Calculated properties

## a-InGaZnO (In:Ga:Zn = 1:3:6), Ga atom (neighbours O at 1.85, 1.87, 1.99 and 2.30 Å; nearest metal Ga at 2.61 Å; 4.3 Å from the defect) at an O vacancy holding one H (charge 0; as H on metal; the missing O was bonded to 1 Ga and 3 Zn; nearest metals Zn at 1.5 Å, Ga at 2.1 Å, Zn at 2.6 Å, Zn at 3.1 Å and Ga at 3.2 Å)
LAK on r2SCAN geometries results
remark: a learned potential made the glass; this form is never the stable one in HSE06
integrated s spin density within the atom's PAW sphere: 0.066 electrons
p contribution to the atom's net spin in its projector augmented-wave (PAW) sphere: 0.073 electrons
on-site d spin population (PAW sphere): 0.011 electrons

## low-density non-crystalline InGaZnO4 (mass density 5.24 g/cm³), In atom (neighbours O at 2.09, 2.10, 2.15, 2.18 and 2.22 Å; nearest metal Zn at 3.21 Å; 3.49 Å from the defect) at an O vacancy holding one H (charge 0; as H on metal; the missing O was bonded to 2 In and 1 Zn; nearest metals In at 1.8 Å, In at 1.9 Å, Zn at 2.2 Å, Zn at 2.5 Å and In at 3.5 Å)
HSE06 on r2SCAN geometries results
remark: a learned potential made the glass; this form is never the stable one in HSE06
integrated s spin density within the atom's PAW sphere: 0.002 electrons
p contribution to the atom's net spin in its projector augmented-wave (PAW) sphere: 0.000 electrons
on-site d spin population (PAW sphere): 0.000 electrons

## amorphous In-Zn oxide (In:Zn = 1:1), In atom (neighbours O at 2.09, 2.11, 2.18 and 2.53 Å; nearest metal Zn at 3.16 Å; 2.14 Å from the defect) with the most spin in its sphere at an O vacancy (charge +1; the missing O was bonded to 3 In and 1 Zn; nearest metals In at 2.1 Å, In at 2.5 Å, Zn at 2.6 Å, In at 2.9 Å and Zn at 3.4 Å)
DFT (r2SCAN) results
remark: a learned potential made the glass; it may ionize in a larger cell; this form is never the stable one in HSE06
integrated s spin density within the atom's PAW sphere: 0.128 electrons
p contribution to the atom's net spin in its projector augmented-wave (PAW) sphere: 0.071 electrons
on-site d spin population (PAW sphere): -0.001 electrons

## a-Ga2O3, Ga atom (neighbours O at 1.91, 1.92, 1.94, 2.04 and 2.10 Å; nearest metal Ga at 2.98 Å; 4.47 Å from the defect) at an O vacancy (charge +1; the missing O was bonded to 3 Ga; nearest metals Ga at 1.7 Å, Ga at 2.0 Å, Ga at 2.8 Å, Ga at 3.1 Å and Ga at 3.4 Å)
LAK on r2SCAN geometries results
remark: a learned potential made the glass; it may ionize in a larger cell; this form is never the stable one in HSE06
integrated s spin density within the atom's PAW sphere: 0.023 electrons
p contribution to the atom's net spin in its projector augmented-wave (PAW) sphere: 0.014 electrons
on-site d spin population (PAW sphere): 0.001 electrons

## amorphous gallium zinc oxide with an atomic Ga:Zn ratio of 2:1, Ga atom (neighbours O at 1.83, 1.85, 1.85 and 1.89 Å; nearest metal Ga at 3.13 Å; 4.19 Å from the defect) at an O vacancy (charge +1; the missing O was bonded to 3 Ga; nearest metals Ga at 1.8 Å, Ga at 1.8 Å, Ga at 2.6 Å, Ga at 3.5 Å and Ga at 3.5 Å)
DFT (r2SCAN) results
remark: a learned potential made the glass; this form is never the stable one in HSE06
integrated s spin density within the atom's PAW sphere: 0.002 electrons
p contribution to the atom's net spin in its projector augmented-wave (PAW) sphere: 0.001 electrons
on-site d spin population (PAW sphere): 0.001 electrons

## a-InGaZnO (In:Ga:Zn = 1:2:1), Zn atom (neighbours O at 1.92, 1.96, 1.97 and 2.10 Å; nearest metal Ga at 2.89 Å; 4.57 Å from the defect) at an O vacancy (charge +1; the missing O was bonded to 1 In and 2 Ga; nearest metals Ga at 1.7 Å, In at 2.7 Å, Ga at 2.9 Å, Ga at 3.0 Å and Zn at 3.1 Å)
DFT (r2SCAN) results
remark: a learned potential made the glass; this form is never the stable one in HSE06
integrated s spin density within the atom's PAW sphere: 0.002 electrons
p contribution to the atom's net spin in its projector augmented-wave (PAW) sphere: 0.002 electrons
on-site d spin population (PAW sphere): 0.002 electrons

## amorphous In-Zn oxide (In:Zn = 2:1), O atom (neighbours Zn at 1.95 Å (which has 4 O), In at 2.10 Å (6 O), In at 2.14 Å (6 O); H at 2.27 Å; 2.27 Å from the defect) at interstitial H (charge 0; as H on metal; nearest metals Zn at 1.8 Å, Zn at 1.9 Å, Zn at 2.4 Å, In at 2.6 Å and In at 2.9 Å)
HSE06 on r2SCAN geometries results
remark: a learned potential made the glass; the structure isn't a minimum in HSE06; this form is never the stable one in HSE06
integrated s spin density within the atom's PAW sphere: 0.005 electrons
p contribution to the atom's net spin in its projector augmented-wave (PAW) sphere: 0.162 electrons

## amorphous gallium zinc oxide with an atomic Ga:Zn ratio of 1:2, Zn atom (neighbours O at 1.96, 1.98, 1.99 and 2.02 Å; nearest metal Zn at 2.91 Å; 2.9 Å from the defect) at interstitial H (charge 0; as H on metal; nearest metals Zn at 1.6 Å, Zn at 1.7 Å, Ga at 2.6 Å, Zn at 2.7 Å and Zn at 2.9 Å)
LAK on r2SCAN geometries results
remark: a learned potential made the glass; the structure isn't a minimum in HSE06; this form is never the stable one in HSE06
integrated s spin density within the atom's PAW sphere: -0.002 electrons
p contribution to the atom's net spin in its projector augmented-wave (PAW) sphere: -0.002 electrons
on-site d spin population (PAW sphere): 0.003 electrons

## amorphous In-Ga-Zn oxide (In:Ga:Zn = 3:1:2), O atom (neighbours In at 2.08 Å (which has 5 O), In at 2.08 Å (4 O), In at 2.18 Å (5 O); 3.31 Å from the defect) at an O vacancy (charge +1; the missing O was bonded to 2 In and 1 Ga; nearest metals In at 1.9 Å, In at 2.1 Å, Ga at 2.3 Å, In at 3.3 Å and In at 3.7 Å)
HSE06 on r2SCAN geometries results
remark: a learned potential made the glass; it may ionize in a larger cell; this form is never the stable one in HSE06
integrated s spin density within the atom's PAW sphere: 0.005 electrons
p contribution to the atom's net spin in its projector augmented-wave (PAW) sphere: 0.054 electrons

## amorphous In-Ga-Zn oxide (In:Ga:Zn = 5:1:6), O atom (neighbours Zn at 1.95 Å (which has 3 O), Zn at 2.15 Å (4 O), In at 2.18 Å (6 O), Zn at 2.20 Å (4 O); 2.6 Å from the defect) at an O vacancy holding one H (charge 0; as H on metal; the missing O was bonded to 2 In and 2 Zn; nearest metals Zn at 1.9 Å, Zn at 2.1 Å, In at 2.1 Å, In at 2.3 Å and In at 3.7 Å)
LAK on r2SCAN geometries results
remark: a learned potential made the glass; this form is never the stable one in HSE06
integrated s spin density within the atom's PAW sphere: 0.003 electrons
p contribution to the atom's net spin in its projector augmented-wave (PAW) sphere: 0.067 electrons

## amorphous indium gallium oxide with an atomic In:Ga ratio of 1:5, Ga atom (neighbours O at 1.78, 1.81 and 1.81 Å; H at 1.88 Å; nearest metal In at 3.06 Å; 1.88 Å from the defect) at an O vacancy holding two H (charge +1; as H2; the missing O was bonded to 1 In and 2 Ga; nearest metals Ga at 1.9 Å, Ga at 2.2 Å, In at 2.4 Å, Ga at 3.3 Å and Ga at 3.6 Å)
DFT (r2SCAN) results
remark: a learned potential made the glass; this form is never the stable one in HSE06
integrated s spin density within the atom's PAW sphere: 0.011 electrons
p contribution to the atom's net spin in its projector augmented-wave (PAW) sphere: 0.027 electrons
on-site d spin population (PAW sphere): 0.014 electrons

## a-InGaZnO (In:Ga:Zn = 1:3:2), O atom (neighbours Zn at 1.94 Å (which has 4 O), In at 2.07 Å (5 O), Zn at 2.07 Å (5 O), In at 2.12 Å (5 O); 2.98 Å from the defect) at an O vacancy (charge +1; the missing O was bonded to 1 In and 2 Zn; nearest metals In at 2.0 Å, Zn at 2.0 Å, Zn at 2.5 Å, In at 3.4 Å and In at 3.4 Å)
HSE06 on r2SCAN geometries results
remark: a learned potential made the glass; this form is never the stable one in HSE06
integrated s spin density within the atom's PAW sphere: 0.007 electrons
p contribution to the atom's net spin in its projector augmented-wave (PAW) sphere: 0.052 electrons

## a-InGaZnO (In:Ga:Zn = 2:1:3), O atom (neighbours Zn at 1.98 Å (which has 3 O), In at 2.09 Å (5 O), In at 2.16 Å (6 O), In at 2.23 Å (4 O); 2.53 Å from the defect) at an O vacancy holding one H (charge 0; as H on metal; the missing O was bonded to 2 In and 2 Zn; nearest metals Zn at 1.9 Å, In at 2.0 Å, Zn at 2.0 Å, In at 2.5 Å and In at 3.5 Å)
HSE06 on r2SCAN geometries results
remark: a learned potential made the glass; it may ionize in a larger cell; this form is never the stable one in HSE06
integrated s spin density within the atom's PAW sphere: 0.006 electrons
p contribution to the atom's net spin in its projector augmented-wave (PAW) sphere: 0.044 electrons

## a-InGaZnO (In:Ga:Zn = 1:1:4), O atom (neighbours Ga at 1.89 Å (which has 4 O), Zn at 1.99 Å (4 O), Zn at 2.02 Å (4 O), In at 2.34 Å (5 O); 2.91 Å from the defect) at an O vacancy (charge +1; the missing O was bonded to 1 In, 1 Ga and 1 Zn; nearest metals In at 1.9 Å, Zn at 2.2 Å, Ga at 2.8 Å, Zn at 3.1 Å and Zn at 3.3 Å)
HSE06 on r2SCAN geometries results
remark: a learned potential made the glass; it may ionize in a larger cell; this form is never the stable one in HSE06
integrated s spin density within the atom's PAW sphere: 0.013 electrons
p contribution to the atom's net spin in its projector augmented-wave (PAW) sphere: 0.034 electrons

## amorphous In-Ga-Zn oxide (In:Ga:Zn = 1:1:2), O atom (neighbours Ga at 1.82 Å (which has 4 O), Ga at 1.86 Å (3 O), Zn at 1.97 Å (4 O); 3.42 Å from the defect) at an O vacancy holding one H (charge 0; as H on metal; the missing O was bonded to 2 Ga and 1 Zn; nearest metals Ga at 1.9 Å, Zn at 2.5 Å, Ga at 2.7 Å, Zn at 3.1 Å and Zn at 3.2 Å)
HSE06 on r2SCAN geometries results
remark: a learned potential made the glass; this form is never the stable one in HSE06
integrated s spin density within the atom's PAW sphere: 0.008 electrons
p contribution to the atom's net spin in its projector augmented-wave (PAW) sphere: 0.059 electrons

## amorphous Ga-Zn oxide (Ga:Zn = 5:1), H atom (neighbours Ga at 1.68 Å (which has 2 O), Ga at 1.74 Å (4 O); nearest O at 2.52 and 2.67 Å) at an O vacancy holding one H (charge 0; as H on metal; the missing O was bonded to 3 Ga; nearest metals Ga at 1.6 Å, Ga at 1.8 Å, Ga at 2.3 Å, Ga at 3.4 Å and Ga at 3.5 Å)
DFT (r2SCAN) results
remark: a learned potential made the glass; this form is never the stable one in HSE06
integrated s spin density within the atom's PAW sphere: 0.037 electrons